We ran r2SCAN+rVV10 on a Cl atom (bonded to 3 Mo of the surface; one of 4 alike) of reacted GeCl4 (split into Ge (on Mo) and 4 × Cl (on Mo)) on bare Mo(110) slab (at a coverage of 0.89/nm²) (remark: other products may be lower) and found that its minimum adsorbate–substrate bond length d(Cl–Mo) is 2.51 Å, its maximum Cl–Mo bond distance to the substrate is 2.59 Å and its vertical distance above the highest heavy atom of the adsorbate-free surface is 1.9 Å.